Calculated properties

With PBEsol, we obtain for Pb3MgO4 in P4/mmm a heat of formation of -1.29 eV per atom.